Simulation summary

Calculations on Cs2TcH9 in P-62m with r²SCAN shifted to the HSE06 gap yield an onset of direct absorption at 1 per μm of 5.87 eV, a calculated onset above band gap of 0.13 eV, an onset of direct absorption at 10 per μm of 6.05 eV, a direct absorption at 589 nm of 0.00 per μm and an efficiency of an ideal solar cell 0.5 μm thick by direct absorption of 0.0 %.